Simulation summary

Within PBEsol ΔSCF on r2SCAN+rVV10 geometries, an O atom (bonded to O and 3 Zr of the surface) of adsorbed atomic O on hydroxylated (-111) surface of monoclinic ZrO2 with 4.5 bridging OH groups per nm² (adsorption density 0.75 nm⁻²) (remark: its lab check passed, but had no case like this; a bond of the surface opens; less sure, as electrons probably drifted into a level that the hole pulls down) is found to have a core-level O 1s binding energy (from the vacuum level of the adsorbate-free surface, calibrated to one measured line) of 537.15 eV and a core-level O 1s binding-energy shift (relative to the substrate's own line) of 2.32 eV.